Computed values

r²SCAN+rVV10 run on Pca2_1 HfO₂ (011) slab in vacuum (8 cation layers), polar direction c, strained +3% along both in-plane directions, compensating ions added per 39 Å² cell: 1 OH⁻ on the positive side, 1 H⁺ on the negative side (remark: not checked against measurements) finished: cation layer 7–8 spacing change vs. bulk (layer 1 at the positive polar face) = -13.4 %
r²SCAN+rVV10 run on Pca2_1 Hf₀.₅Zr₀.₅O₂ (011) slab in vacuum (8 cation layers), polar axis c, Hf and Zr in alternate planes, at +1.5% biaxial strain, bare, faces named by its polarization as cut (remark: this method missed its lab check; the film left that phase as it relaxed, and what it became depends on the search) finished: cation layer 7–8 spacing change vs. bulk (layer 1 at the positive polar face) = -38.4 %
r²SCAN+rVV10 run on a free-standing (011) film of 10 cation layers cut from polar orthorhombic (Pca21) ZrO2, polar axis c, bare, faces named by its polarization as cut (remark: this method missed its lab check; the film left that phase as it relaxed, and what it became depends on the search) finished: cation layer 7–8 spacing change vs. bulk (layer 1 at the positive polar face) = -27.7 %, cation layer 8–9 spacing change vs. bulk (layer 1 at the positive polar face) = 39.5 %, cation layer 9–10 spacing change vs. bulk (layer 1 at the positive polar face) = -36.7 %
r²SCAN+rVV10 run on substrate-free film of 10 cation layers cut parallel to (0001) from a wurtzite-type GaN crystal (P63mc), 2×2 supercell, 3 F⁻ adsorbed on the positive surface and as many H⁺ on the negative surface per 35 Å² cell (remark: not checked against measurements) finished: cation layer 7–8 spacing change vs. bulk (layer 1 at the positive polar face) = -0.1 %, cation layer 8–9 spacing change vs. bulk (layer 1 at the positive polar face) = -0.1 %, cation layer 9–10 spacing change vs. bulk (layer 1 at the positive polar face) = 0.1 %